Simulation summary

TiCoCu (I4mm)
functional: EAM (force field)
remark: doubtful: it relaxed to a cell whose proportions differ from the given one's by over 8%
volume: 13.4 Å³ per atom

V3Se4 (P-1), -0.75% [001] uniaxial strain
functional: DFT-PBEsol
longest distance from V to its first shell of neighbours: 2.783 Å
mean transverse strain: 0.206 %

LaCoSi2 (Cmcm), in the LaRhSi2 lattice
functional: DFT (r2SCAN)
density of states within about 0.2 eV of the Fermi level: 0.576 states/eV per atom

KMnVF6 (P312)
functional: LDA+U
calculated band gap: 0.00 eV

Sb4SSe3Te2 (R3m), (0001) in-plane biaxial strain of -3%
functional: sX-LDA
calculated smallest direct gap: 0.571 eV

YZnSb (P6_3/mmc)
functional: PET-OMAD-S (machine-learned potential)
formation energy: -0.62 eV per atom

UFe2P2 (P4/nmm)
functional: MACE-MPA-0 (machine-learned potential)
remark: without LO-TO splitting
highest zone-center phonon: 362 cm⁻¹

CoNiAl3 (Imm2), (100) in-plane biaxial strain of -1%
functional: PET-OMat-S (machine-learned potential)
volume: 13.2 Å³ per atom